At the r²SCAN+rVV10 level, the etch step (*Si)SiHF2 + H2O(g) → *SiH + SiHF2(OH)(g) (H2O breaking the last Si-Si back bond) on H-Si(111) surface with each top Si atom singly terminated (computational cell spanning 1.15 nm² in the surface plane) shows a length of the new Si-H bond in the product of 1.50 Å.